DFT results

We ran rev-vdW-DF2 on BH2Cl adsorbed on Mo(111) (remark: some starts fell apart, so it may be short-lived) and found that its adsorption-induced change in zero-point energy is 0.01 eV, its net QTAIM charge on the adsorbate is -0.85 e, its ΔΦ_ads at an area of 1.2 nm² per adsorbate is 0.18 eV and its highest harmonic vibrational frequency of the adsorbate is 2102 cm⁻¹. We ran rev-vdW-DF2 on CH2CO(ads) on Ru(0001) and found that its adsorption-induced change in zero-point energy is 0.06 eV, its net QTAIM charge on the adsorbate is -0.66 e, its ΔΦ_ads at an area of 1.02 nm² per adsorbate is -0.09 eV and its highest harmonic vibrational frequency of the adsorbate is 3044 cm⁻¹. We ran rev-vdW-DF2 on MoI3 on Si-terminated tetragonal MoSi2(112) and found that its adsorption-induced change in zero-point energy is 0.03 eV, its net QTAIM charge on the adsorbate is -0.77 e, its ΔΦ_ads at an area of 1.24 nm² per adsorbate is 0.34 eV and its highest harmonic vibrational frequency of the adsorbate is 230 cm⁻¹. We ran rev-vdW-DF2 on atomic Cl adsorbed on Si-terminated C49-TiSi2(021) (axes a < c < b) and found that its adsorption-induced change in zero-point energy is 0.03 eV, its net QTAIM charge on the adsorbate is -0.72 e, its ΔΦ_ads at an area of 1.36 nm² per adsorbate is -0.06 eV and its highest harmonic vibrational frequency of the adsorbate is 281 cm⁻¹. When SiF3I adsorbed on Ni/Si-terminated NiSi(010) (axes b < a < c) is calculated with rev-vdW-DF2, the adsorption-induced change in zero-point energy is 0.01 eV, the net QTAIM charge on the adsorbate is 0.01 e, the ΔΦ_ads at an area of 1.16 nm² per adsorbate is -0.20 eV and the highest harmonic vibrational frequency of the adsorbate is 948 cm⁻¹.